Formula & Space group & System & Theory & Result \\
\hline
Y2GaSb4 & No. 115 & - & optPBE-vdW & density of states within about 0.2 eV of the Fermi level 0.423 states/eV per atom \\
Mg4PdIn & No. 97 & - & GGA-PBEsol & density of states within about 0.2 eV of the Fermi level 0.331 states/eV per atom \\
In2B2P3Sb & No. 160 & - & SCAN & density of states within about 0.2 eV of the Fermi level 0.024 states/eV per atom \\
D019 MoIr3 & - & biaxial ε_∥ = +1.5%, (0001) plane & TPSS & density of states within about 0.2 eV of the Fermi level 0.624 states/eV per atom \\
ZrNbVN3 & No. 8 & constrained to the TaNbVN3 lattice & DFT-LDA & density of states within about 0.2 eV of the Fermi level 0.487 states/eV per atom \\
BeTa & Cmcm & on the lattice of BeZr & SCAN & density of states within about 0.2 eV of the Fermi level 0.746 states/eV per atom; mean Fermi velocity 4.239 10⁵ m/s \\
CaAg2Ge2 & No. 139 & - & GGA-PBEsol & density of states within about 0.2 eV of the Fermi level 0.289 states/eV per atom \\
TiIr2 & Cmmm & - & GGA-PBEsol & density of states within about 0.2 eV of the Fermi level 0.593 states/eV per atom; shear modulus (Hill average) 148.4 GPa; Young's modulus (Hill average) 381.1 GPa; Poisson's ratio (Hill average) 0.283; longitudinal speed of sound in a polycrystal 5.418 km/s; transverse speed of sound in a polycrystal 2.978 km/s \\
Ti3Zn & No. 139 & - & BEEF-vdW & density of states within about 0.2 eV of the Fermi level 1.028 states/eV per atom; mean Fermi velocity 1.959 10⁵ m/s \\
Ta2Si3C4Ge & R3m & at 6 GPa & HSE & density of states within about 0.2 eV of the Fermi level 0.172 states/eV per atom \\
NbVFe & No. 74 & biaxial ε_∥ = -1.2%, (010) plane & MS0 & density of states within about 0.2 eV of the Fermi level 0.895 states/eV per atom \\
ScHfAg4 & P4/mmm & - & AM05 & density of states within about 0.2 eV of the Fermi level 0.454 states/eV per atom \\
Hf2Ru & No. 123 & - & MS0 & density of states within about 0.2 eV of the Fermi level 0.646 states/eV per atom \\
iridium pernitride (IrN2) & No. 58 & - & PBEsol+SOC & density of states within about 0.2 eV of the Fermi level 0.367 states/eV per atom \\
CuYGe & No. 186 & constrained to the CuYSn lattice & AM05 & density of states within about 0.2 eV of the Fermi level 0.170 states/eV per atom \\
Ga4AlN2As3 & R3m & -0.5% biaxial strain in the (0001) plane & r2SCAN+D3(BJ) & density of states within about 0.2 eV of the Fermi level 0.094 states/eV per atom \\
Ge4CuSSe4 & R3m & - & GGA-PBEsol & density of states within about 0.2 eV of the Fermi level 0.337 states/eV per atom \\
Cu4ZnAl & No. 12 & biaxial ε_∥ = -0.75%, (100) plane & BEEF-vdW & density of states within about 0.2 eV of the Fermi level 0.276 states/eV per atom; energy relative to the unstrained cell 0.933 meV/atom; mean in-plane stress, positive in tension -1.381 GPa \\
CoPt2Ni2 & I4mm & - & DFT-LDA & density of states within about 0.2 eV of the Fermi level 1.413 states/eV per atom; spin polarisation near the Fermi level -53.39 %; largest spin moment on one atom 1.760 μB \\
Au3GaAlSb5 & No. 160 & constrained to the In3GaAlSb5 lattice & r2SCAN+SOC & density of states within about 0.2 eV of the Fermi level 0.592 states/eV per atom \\
Zr2S2SeTe & No. 156 & biaxial ε_∥ = +1%, (0001) plane & DFT-LDA & density of states within about 0.2 eV of the Fermi level 0.264 states/eV per atom; energy relative to the unstrained cell 2.039 meV/atom; mean in-plane stress, positive in tension 1.416 GPa \\
Ti3Pd2Zn & No. 99 & - & PBEsol+SOC & density of states within about 0.2 eV of the Fermi level 0.837 states/eV per atom; largest spin moment on one atom 0.467 μB; largest orbital moment on one atom, in size 0.007 μB \\
TiMoRu3Ir3 & No. 99 & - & r²SCAN & density of states within about 0.2 eV of the Fermi level 0.783 states/eV per atom \\
CoPdSi4 & R-3m & - & r²SCAN & density of states within about 0.2 eV of the Fermi level 0.171 states/eV per atom; Drude plasma energy (mean over directions) 4.970 eV; Drude plasma energy (in the basal plane) 5.282 eV; Drude plasma energy (along c) 4.276 eV; resistivity times mean free path, ρλ (mean over directions) 18.80 10⁻¹⁶ Ω m²; resistivity times mean free path, ρλ (in the basal plane) 16.52 10⁻¹⁶ Ω m² \\
Ta2Au2In & No. 139 & - & r²SCAN & density of states within about 0.2 eV of the Fermi level 0.801 states/eV per atom; Drude plasma energy (mean over directions) 5.461 eV; Drude plasma energy (in the basal plane) 5.972 eV; Drude plasma energy (along c) 4.258 eV; resistivity times mean free path, ρλ (mean over directions) 9.031 10⁻¹⁶ Ω m²; resistivity times mean free path, ρλ (in the basal plane) 7.661 10⁻¹⁶ Ω m² \\
Nb2Ni3Co & No. 166 & P = 10 GPa & r²SCAN & density of states within about 0.2 eV of the Fermi level 1.431 states/eV per atom \\
Sn6SiC & No. 156 & biaxial ε_∥ = +1.5%, (0001) plane & GGA-PBEsol & density of states within about 0.2 eV of the Fermi level 0.308 states/eV per atom; energy relative to the unstrained cell 3.656 meV/atom; mean in-plane stress, positive in tension 1.369 GPa \\
ScTe & P-6m2 & - & optB88-vdW & density of states within about 0.2 eV of the Fermi level 1.477 states/eV per atom; mean Fermi velocity 2.297 10⁵ m/s \\
Ti4MoCu3 & No. 123 & - & AM05 & density of states within about 0.2 eV of the Fermi level 1.401 states/eV per atom; spin polarisation near the Fermi level -0.34 %; largest spin moment on one atom 0.107 μB \\
ordered Mg1.5Zn0.5In & No. 123 & - & WC+SOC & density of states within about 0.2 eV of the Fermi level 0.397 states/eV per atom \\
Lu2SnSe & No. 166 & constrained to the La2SnSe lattice & HSE & density of states within about 0.2 eV of the Fermi level 0.116 states/eV per atom \\
BaCrNiAs2 & No. 119 & P = 8 GPa & optPBE-vdW & density of states within about 0.2 eV of the Fermi level 0.480 states/eV per atom; spin polarisation near the Fermi level 49.15 %; largest spin moment on one atom 2.137 μB \\